Computed values

r²SCAN+rVV10 run on polar orthorhombic (Pca21) Hf0.5Zr0.5O2 with Sr on 6.25% of the cation sites and Ta on 12.5% of the cation sites, fully relaxed Hf13Zr13Ta4Sr2O64 supercell, one special quasi-random structure finished: effective coordination number of Ta = 6.4, mean bond length of Ta = 2.040 Å, effective coordination number of Hf = 6.6, mean bond length of Hf = 2.129 Å, effective coordination number of Zr = 6.6, mean bond length of Zr = 2.142 Å
r²SCAN+rVV10 run on polar orthorhombic (Pca21) HfO2 with Ca on 6.25% of the cation sites and Ta on 12.5% of the cation sites, stress-free, one quasi-random Hf26Ta4Ca2O64 cell (remark: the atoms moved further after the cell was relaxed, which leaves some stress) finished: effective coordination number of Ta = 6.5, mean bond length of Ta = 2.043 Å, effective coordination number of Hf = 6.7, mean bond length of Hf = 2.128 Å, effective coordination number of Ca = 6.7, mean bond length of Ca = 2.285 Å